At the r2SCAN with HSE06 band edges level, GaP (110) with an ErSi overlayer (remark: this method failed a lab check: a barrier's change between two contacts on one III–V crystal; this method failed a lab check: a barrier's change between two nitrides or other such compounds on Si or Ge; 4f levels left out) shows an electron barrier of 0.987 eV and a hole barrier of 1.25 eV.
At the r2SCAN+rVV10 with HSE06 band edges level, the interface between Nb (110) and LaAlO$_{3}$ (10−10) shows an electron barrier of 1.30 eV.
At the r2SCAN+rVV10 with HSE06 band edges level, LaZn (110) on top of SrO (100), coincidence cell 2 (remark: this method failed a lab check: a barrier's change between two metals on one substrate) shows an electron barrier of 0.526 eV and a hole barrier of 4.25 eV.
According to r2SCAN+rVV10 with HSE06 band edges, P63/mmc Sr(10-11) on Fm-3m CaO(100) (remark: this method failed a lab check: a barrier's change between two metals on one substrate) has an electron barrier of 0.905 eV and a hole barrier of 4.41 eV.